| Formula | Method | Remark | Result |
|---|---|---|---|
| cubic Ta(110)/hexagonal AlN(10-10) | r2SCAN+rVV10 with HSE06 band edges | this method failed a lab check: a barrier's change between two metals on one substrate | Schottky barrier height for electrons 2.56 eV; Schottky barrier height for holes 3.08 eV |
| GeO$_2$(110) (rutile type) with a Re(0001) overlayer | r2SCAN+rVV10 with HSE06 band edges | - | Schottky barrier height for electrons 1.15 eV |
| tetragonal In(110)/tetragonal MgSiAs$_2$(101), lattice match 2 | r2SCAN+rVV10 with HSE06 band edges | this method failed a lab check: a barrier's change between two metals on one substrate | Schottky barrier height for electrons 0.833 eV; Schottky barrier height for holes 0.924 eV |
| monolayer WSi2N4 on Cr(110) | r2SCAN+rVV10 with HSE06 band edges | this method failed a lab check: a barrier's change between two contacts, against spectra | Schottky barrier height for electrons 0.448 eV; Schottky barrier height for holes 2.25 eV |
| hexagonal NbN(10-11)/cubic Li$_2$Te(111) | r2SCAN+rVV10 with HSE06 band edges | this method failed a lab check: a barrier's change between two metals on one substrate | Schottky barrier height for electrons 0.357 eV; Schottky barrier height for holes 2.56 eV |
| orthorhombic Cu$_3$Al(001)/cubic LiCl(100) | r2SCAN+rVV10 with HSE06 band edges | this method failed a lab check: a barrier's change between two metals on one substrate | Schottky barrier height for electrons 4.15 eV; Schottky barrier height for holes 3.74 eV |
| cubic Co(100)/cubic C(100), lattice match 2 | r2SCAN+rVV10 with HSE06 band edges | this method failed a lab check: a barrier's change between two metals on one substrate | Schottky barrier height for electrons 4.57 eV; Schottky barrier height for holes 0.737 eV |
| hexagonal PtSb(10-10)/trigonal MgO$_2$H$_2$(0001) | r2SCAN+rVV10 with HSE06 band edges | this method failed a lab check: a barrier's change between two metals on one substrate | Schottky barrier height for electrons 4.95 eV; Schottky barrier height for holes 1.59 eV |
| cubic CoSi$_2$(111)/trigonal CaO$_2$H$_2$(0001) | r2SCAN+rVV10 with HSE06 band edges | this method failed a lab check: a barrier's change between two metals on one substrate | Schottky barrier height for electrons 4.46 eV; Schottky barrier height for holes 1.68 eV |
| Fm-3m Al(100) on R-3 CaSnF6(11-20), fit 3 | r2SCAN+rVV10 with HSE06 band edges | this method failed a lab check: a barrier's change between two metals on one substrate | Schottky barrier height for electrons 0.431 eV; Schottky barrier height for holes 7.54 eV |
| Cmcm LaRh(010) on Fm-3m LiF(100) | r2SCAN+rVV10 with HSE06 band edges | this method failed a lab check: a barrier's change between two metals on one substrate | Schottky barrier height for electrons 4.21 eV; Schottky barrier height for holes 7.64 eV |
| 1L arsenene contacted by 1T-TaS$_2$ | r2SCAN+rVV10 with HSE06 band edges | this method failed a lab check: a barrier's change between two contacts, against spectra | Schottky barrier height for electrons 1.31 eV; Schottky barrier height for holes 0.795 eV |
| Mo/CdSe(000-1) contact | r2SCAN with HSE06 band edges | this method failed a lab check: a barrier's change between two contacts on one III–V crystal; this method failed a lab check: a barrier's change between two nitrides or other such compounds on Si or Ge | Schottky barrier height for electrons -0.0502 eV; Schottky barrier height for holes 1.47 eV |
| cubic Ag(110)/hexagonal BeO(10-10) | r2SCAN+rVV10 with HSE06 band edges | this method failed a lab check: a barrier's change between two metals on one substrate | Schottky barrier height for electrons 4.85 eV; Schottky barrier height for holes 4.75 eV |
| 1L SnSe contacted by W(110) | r2SCAN+rVV10 with HSE06 band edges | the sheet didn't stay whole; this method failed a lab check: a barrier's change between two contacts, against spectra | Schottky barrier height for electrons 0.840 eV; Schottky barrier height for holes 0.706 eV |
| tetragonal NbGa$_3$(101)/cubic CaO(100), lattice match 2 | r2SCAN+rVV10 with HSE06 band edges | this method failed a lab check: a barrier's change between two metals on one substrate | Schottky barrier height for electrons 2.24 eV; Schottky barrier height for holes 3.07 eV |
| La5Si3 on Si(001) | r2SCAN with HSE06 band edges | - | Schottky barrier height for electrons 0.244 eV; Schottky barrier height for holes 0.875 eV |
| Fm-3m Ag(100) on I4/mmm Ba3In2O6(001) | r2SCAN+rVV10 with HSE06 band edges | this method failed a lab check: a barrier's change between two metals on one substrate | Schottky barrier height for electrons -0.0201 eV; Schottky barrier height for holes 2.14 eV |
| trigonal PdTe$_2$(0001)/trigonal MgI$_2$(0001) | r2SCAN+rVV10 with HSE06 band edges | this method failed a lab check: a barrier's change between two metals on one substrate | Schottky barrier height for electrons 1.99 eV; Schottky barrier height for holes 2.15 eV |
| Rh/CdSe(0001) contact | r2SCAN with HSE06 band edges | this method failed a lab check: a barrier's change between two contacts on one III–V crystal; this method failed a lab check: a barrier's change between two nitrides or other such compounds on Si or Ge | Schottky barrier height for electrons -0.151 eV; Schottky barrier height for holes 1.57 eV |
| cubic Rh(100)/cubic LiCl(100) | r2SCAN+rVV10 with HSE06 band edges | this method failed a lab check: a barrier's change between two metals on one substrate | Schottky barrier height for electrons 3.64 eV; Schottky barrier height for holes 4.25 eV |
| cubic Ag(111)/rhombohedral InF$_3$(0001) | r2SCAN+rVV10 with HSE06 band edges | this method failed a lab check: a barrier's change between two metals on one substrate | Schottky barrier height for electrons 1.42 eV; Schottky barrier height for holes 5.02 eV |
| P63/mmc Ti(0001) on F-43m BN(111)B, fit 2 | r2SCAN+rVV10 with HSE06 band edges | this method failed a lab check: a barrier's change between two metals on one substrate | Schottky barrier height for electrons 4.62 eV; Schottky barrier height for holes 1.17 eV |
| cubic TiN(100)/orthorhombic CaCl$_2$(100) | r2SCAN+rVV10 with HSE06 band edges | this method failed a lab check: a barrier's change between two metals on one substrate | Schottky barrier height for electrons 0.974 eV; Schottky barrier height for holes 6.07 eV |
| cubic TiN(100)/rhombohedral GeTe(11-20) | r2SCAN+rVV10 with HSE06 band edges | this method failed a lab check: a barrier's change between two metals on one substrate | Schottky barrier height for electrons 0.260 eV |
| LaSi2 on InGaP2(110) | r2SCAN with HSE06 band edges | this method failed a lab check: a barrier's change between two contacts on one III–V crystal; this method failed a lab check: a barrier's change between two nitrides or other such compounds on Si or Ge | Schottky barrier height for electrons 0.778 eV; Schottky barrier height for holes 0.956 eV |
| cubic TiW(110) [bcc (110)]/tetragonal ZrO$_2$(100) | r2SCAN+rVV10 with HSE06 band edges | this method failed a lab check: a barrier's change between two metals on one substrate | Schottky barrier height for electrons 0.989 eV; Schottky barrier height for holes 4.70 eV |
| TaN/ZnS(110) contact | r2SCAN with HSE06 band edges | this method failed a lab check: a barrier's change between two contacts on one III–V crystal; this method failed a lab check: a barrier's change between two nitrides or other such compounds on Si or Ge | Schottky barrier height for electrons 1.30 eV; Schottky barrier height for holes 2.06 eV |
| cubic Co$_2$FeAl(111)/monoclinic Y$_2$SiO$_5$(10-1) | r2SCAN+rVV10 with HSE06 band edges | this method failed a lab check: a barrier's change between two metals on one substrate | Schottky barrier height for electrons 2.03 eV; Schottky barrier height for holes 4.53 eV |
| ZrO$_2$(210) (polar orthorhombic hafnia type) with a Ta(110) overlayer | r2SCAN+rVV10 with HSE06 band edges | - | Schottky barrier height for electrons 1.25 eV |
| amorphous La1O0.91N0.39 on 4H-SiC | r2SCAN with hybrid band edges | a learned potential made the glass; this method failed a lab check: barrier for electrons | conduction-band offset ΔE$_c$ (La$_1$O$_{0.91}$N$_{0.39}$ relative to 4H-SiC) -0.425 eV |
| cubic NbC(100)/cubic KCl(100) | r2SCAN+rVV10 with HSE06 band edges | this method failed a lab check: a barrier's change between two metals on one substrate | Schottky barrier height for electrons 1.69 eV; Schottky barrier height for holes 4.90 eV |